{"formula": "monoclinic Cs2Ca3Cl8", "sg": "C2/m", "xc": "r2SCAN+rVV10", "electron effective mass along [010] [m_e]": 0.47, "m_e* at 4° from [10−1] [m_e]": 0.56, "electron effective mass at 23° from the normal to the ab plane [m_e]": 0.58}